| Compound | System | Theory | Remark | Migration barrier over 10 Å from the lowest-energy site [eV] |
|---|---|---|---|---|
| W_i in a-C:H with 36 at.% H | defect charge 0, ensemble average over cells | r²SCAN+rVV10 on r²SCAN geometries | not checked against measurements; the glass is a bond-switching model; an electronic state is unsure; a lower path may be missing; the glass settles at the lowest site, which raises the barrier | 4.63 |
| Ni interstitial in a-La2O3 | defect charge +2, ensemble average over cells | DD-PBE0 on r²SCAN geometries | not checked against measurements; a learned potential made the glass; an electronic state is unsure; may be too low, as a lower state was found | 2.87 |
| Ir interstitial in hydrogenated amorphous silicon carbonitride (a-SiCN:H, 21 at.% H) | defect charge +1, ensemble average over cells | PBEsol on r²SCAN geometries | not checked against measurements; the glass is a bond-switching model; a saddle is unconfirmed; the guest binds to a flaw of the glass in some cells; a lower path may be missing | 5.56 |
| an extra Ti atom in amorphous AlN | charge +1, mean over cells | PBEsol on r²SCAN geometries | not checked against measurements; a learned potential made the glass; charge or spin leaves the guest in some cells; a lower path may be missing | 3.44 |
| Cu interstitial in a-HfO2 | defect charge +1, ensemble average over cells | HSE06 on r²SCAN geometries | not checked against measurements; a learned potential made the glass; a lower path may be missing | 2.12 |
| Ag interstitial in a-La2O3 | defect charge 0, ensemble average over cells | PBEsol on r²SCAN geometries | not checked against measurements; a learned potential made the glass; the glass settles at the lowest site, which raises the barrier; charge or spin leaves the guest in some cells | 2.04 |
| Ni interstitial in a-MgSiO3 | defect charge 0, ensemble average over cells | HSE06 on r²SCAN geometries | not checked against measurements; a learned potential made the glass; an electronic state is unsure | 1.48 |
| Zn interstitial in a-Ga2O3 | defect charge +2, ensemble average over cells | DD-PBE0 on r²SCAN geometries | not checked against measurements; a learned potential made the glass | 2.84 |